r²SCAN gives In2PtSc3 (Cmmm) an electric field gradient Vzz at Pt of -13.5 ×10²¹ V/m² and a quadrupole asymmetry parameter for platinum of 0.64.